DFT results

## reaction Ti(cyclo[CCHCHCHCH])(N(CH3)2)3* → Ti(N(CH3)2)3* + cyclo[CCHCHCHCH]* on Al-terminated Al3Ti(110)
RPBE//rev-vdW-DF2 results
remark: the barrier may be too low, as DFT didn't follow the whole path
activation energy (Ea) relative to the adsorbed reactant state: 0.66 eV

## cyclo[C(CH3)(NCH3)N(CH3)Si]_ad → SiC(CH3)(NCH3)2_ad on the (10-11) surface of Ru
optB88-vdW//rev-vdW-DF2 results
remark: the same calculation in rev-vdW-DF2 missed its lab check; a pose with a barely broken bond is lower; only an estimate, as no saddle converged; further bonds break past the saddle
activation energy (Ea) relative to the adsorbed reactant state: 2.13 eV

## Ir(C2H4)(a) → Ir(a) + C2H4(a) on the (211) face of iridium
r2SCAN+rVV10//rev-vdW-DF2 results
remark: the same calculation in rev-vdW-DF2 missed its lab check
activation energy (Ea) relative to the adsorbed reactant state: 0.67 eV

## the reaction CH3N* → CH2N* + H* on Al-terminated Al3Ta(110)
optB88-vdW//rev-vdW-DF2 results
remark: the same calculation in rev-vdW-DF2 missed its lab check
activation energy (Ea) relative to the adsorbed reactant state: 1.30 eV